First-principles data

Calculations on orthorhombic zirconia (Pca21) with DD-r²SCANH with spin-orbit coupling yield an offset of the lowest direct gap above the band gap computed with DD-r²SCANH of 0.15 eV.